Computed values

According to HSE06, Cd1 Pb2 S2 Se2 Sn1 (Pm) has a calculated band gap of 0.00 eV.
According to HSE06, Al1 Ga1 Hf1 Mg1 O6 (R3) has a volume of 10.1 Å³/atom.